DFT results

When the (311) surface of TaCo2B2 in C2/m is calculated with r²SCAN, the vacuum work function is 4.5 eV.
We ran r2SCAN+rVV10 on RbHgSb in P6_3/mmc and found that its V/N is 36 Å³/atom.
We ran the RPA on the bulk modulus (on r2SCAN's orbitals) on KSr(CO3)F in P-6m2 and found that its bulk modulus in the random-phase approximation is 50.4 GPa.
When Ge4SeS3 in P-1 is calculated with r²SCAN, the crystal density is 4.24 g cm⁻³, the formation energy ΔE_cp relative to the most competing phases is 46 meV atom⁻¹ and the cohesive energy per atom is 3.60 eV atom⁻¹.
We ran r2SCAN+rVV10 on a (010)-oriented surface of KCu2NbS4 in Ama2 and found that its surface energy σ is 0.2 J m-2.
We ran r²SCAN on MgNi2P4 in Fddd and found that its V/N is 16 Å³/atom.
We ran r²SCAN on a (10-10)-oriented surface of Hf5CuBi3 in P6_3/mcm and found that its vacuum work function is 4.1 eV.
When the (013) surface of CON6 in Pnma is calculated with r2SCAN+rVV10, the surface energy σ is 0.1 J m-2.
When ScAsO3 in R3m is calculated with HSE06, the calculated E_g is 5.7 eV.
We ran r²SCAN on Nb4GaC2 in P6_3/mmc and found that its V/N is 14 Å³/atom.
We ran r²SCAN on HfCo2B2 in I4/mmm and found that its calculated E_g is 0.0 eV.
When MgCdSi2P4 in I-4 is calculated with r²SCAN, the shear modulus is 40 GPa and the Young modulus is 104 GPa.